At the derived from perturbation theory for the dielectric response (r2SCAN) level, RhTeCl (C2/m) shows a partial birefringence nγ − nβ of 0.178.